First-principles data

r2SCAN+rVV10 gives the reaction PH2C(CH3)3(g) → PHC(CH3)3* + H* (dissociative adsorption; PHC(CH3)3 goes to the Al atom and H to the Sb atom) at two bonded surface atoms (bare Al and bare Sb) on clean AlSb(110) (1.61 nm² cell) a length of the new P-Al bond in the product of 2.35 Å and a length of the new H-Sb bond in the product of 1.70 Å.